[r2SCAN-D4//ωB97X-D3(BJ)] dissociative electron capture by NbO(NH2) in the gas phase giving NbO + NH2⁻ (remark: not checked against measurements): 0 K thermochemical threshold energy = 3.02 eV